## InAl2P3 in Imm2, (010) surface, 11.9 Å film
r²SCAN results
remark: doubtful: it includes the strain energy of another functional's geometry
surface energy: 1.03 J/m2

## orthorhombic Cu3BiSe2O8Cl in Pmmn, neutral antisite Cu on the Se sublattice, 30-atom supercell, elemental reference states
SCAN results
remark: doubtful: it includes the strain energy of another functional's geometry
formation energy: 3.29 eV

## Ag2CuAl2 in Immm, (010) surface, 7.8 Å film
PBE results
density of states within about 0.2 eV of the Fermi level: 0.398 states/eV per atom

## tetragonal LiFeP in P4/nmm, (100) face, film thickness 3.7 Å
WC results
remark: doubtful
density of states within about 0.2 eV of the Fermi level: 0.949 states/eV per atom

## Zr2Ti2Si3Ge in P1, neutral O interstitial, 32-atom cell, from the pure elements
PBEsol results
formation energy: -2.02 eV

## orthorhombic germanium monosulfide, ultrathin sheet, N = 3 layers
LDA results
remark: doubtful
mean electron effective mass: 1.66 m_e

## SnCuO2 in P4mm, sheet, 4 layers
PBE+D3 results
remark: doubtful
density of states within about 0.2 eV of the Fermi level: 0.307 states/eV per atom

## monoclinic SnSSe in P21/m, ultrathin sheet, N = 2 layers
LDA results
remark: doubtful
mean electron effective mass: 0.32 m_e

## monoclinic ordered W0.5Mo0.5Te2 in C2/m, ultrathin sheet, N = 3 layers
PBE+D3(BJ) results
cleavage energy: 0.64 J/m2

## orthorhombic Cd3SSe2 in Imm2, (010) face, film thickness 19.1 Å
PBE results
surface energy: 0.27 J/m2

## IrPtCu2Al8 in C222, Si substituting for Al (next to 11 Al, 2 Cu and 2 Ir), 1 in 24
PBEsol results
density of states within about 0.4 eV of the Fermi level: 0.390 states/eV per atom

## monoclinic MgAl5 in C2/m
PBE results
volume: 17.4 Å³/atom

## rock-salt rubidium fluoride in Fm-3m, (001) face, film thickness 17.2 Å
HSE06@PBE results
calculated band gap: 6.77 eV
measured: bulk RbF (rock salt, Fm-3m): band gap = 10.3 eV (mostly low-temperature values)

## tetragonal CoAgAl2 in P4/mmm, neutral antisite Co on the Ag sublattice, supercell size: 32 atoms
PBEsol results
density of states within about 0.4 eV of the Fermi level: 0.422 states/eV per atom
spin polarisation near the Fermi level: 3.74 %
net spin moment of the cell: 4.494 μB
largest spin moment on one atom: 0.716 μB

## rhombohedral InGaZnO4 (IGZO) in R3m, Hg dopant on a Ga site, 1 out of 4
r²SCAN results
remark: doubtful
net spin moment of the cell: 0.983 μB

## orthorhombic TaMoS4 in Pmmn, ultrathin sheet, 1-layer
PBE+D3(BJ) results
cleavage energy: 0.56 J/m2